DFT results

1. SnGe (P3m1), lattice fixed to that of InSn: LDA (remark: doubtful) density of states N(E) averaged over approximately EF ± 0.2 eV 0.577 states/eV per atom, mean Fermi speed 8.214 10⁵ m/s
2. Sn₂NbS₆ (P3̄m1), lattice fixed to that of VSn₂S₆: r2SCAN density of states N(E) averaged over approximately EF ± 0.2 eV 0.254 states/eV per atom
3. Ni₃Co₃Fe₂ (P4̄m2), +4.5% shear, axes [110] and [001]: PBEsol density of states N(E) averaged over approximately EF ± 0.2 eV 0.765 states/eV per atom, spin polarisation near the Fermi level -54.60 %, largest atomic spin magnetic moment 2.678 μB, E_strained − E_unstrained 11.41 meV per atom, τ 7.586 GPa
4. Hg₃Sb (Pmmm): PBEsol density of states N(E) averaged over approximately EF ± 0.2 eV 0.405 states/eV per atom, mean Fermi speed 9.331 10⁵ m/s
5. WTa₂N₃ (P6̄), -2.25% strain along the [0001] axis, no transverse cell relaxation: PBE density of states N(E) averaged over approximately EF ± 0.2 eV 0.359 states/eV per atom, E_strained − E_unstrained 11.32 meV per atom, uniaxial tensile stress (negative in compression) -14.40 GPa
6. Cd2YCP (P4mm): PBEsol density of states N(E) averaged over approximately EF ± 0.2 eV 0.163 states/eV per atom
7. Zr₂Si₃C₃Sn₂ (R3m): r²SCAN+rVV10 density of states N(E) averaged over approximately EF ± 0.2 eV 0.393 states/eV per atom
8. MoTiBa₂S₆ (P3̄m1): r2SCAN density of states N(E) averaged over approximately EF ± 0.2 eV 0.372 states/eV per atom
9. Ti2NbVN4 (R3m): PBEsol density of states N(E) averaged over approximately EF ± 0.2 eV 0.495 states/eV per atom
10. WTaS₄ (P6̄m2): PBE+D3(BJ) density of states N(E) averaged over approximately EF ± 0.2 eV 0.388 states/eV per atom
11. NiAl (R-3m), +1.6% biaxial strain in the (0001) plane: PBE density of states N(E) averaged over approximately EF ± 0.2 eV 0.403 states/eV per atom, mean Fermi speed 6.398 10⁵ m/s, E_strained − E_unstrained 5.224 meV per atom, mean in-plane stress (negative in compression) 4.045 GPa
12. Ni₂TiZrSi₄ (Pm), ε_biax = +4.5% in the (010) plane, all other strains zero: WC density of states N(E) averaged over approximately EF ± 0.2 eV 0.357 states/eV per atom
13. VNbCSi (R3m): LDA density of states N(E) averaged over approximately EF ± 0.2 eV 0.893 states/eV per atom, mean Fermi speed 3.444 10⁵ m/s
14. Cd₃B₂Pb₃C₂ (P6̄m2): LDA density of states N(E) averaged over approximately EF ± 0.2 eV 0.428 states/eV per atom
15. ZrSi₂ (Fddd), biaxially strained by +3% in the (001) plane: PBEsol density of states N(E) averaged over approximately EF ± 0.2 eV 0.346 states/eV per atom, E_strained − E_unstrained 25.75 meV per atom, mean in-plane stress (negative in compression) 7.793 GPa
16. V₄NbTa (F4̄3m), lattice fixed to that of TaNbCr₄: LDA (VWN) density of states N(E) averaged over approximately EF ± 0.2 eV 1.313 states/eV per atom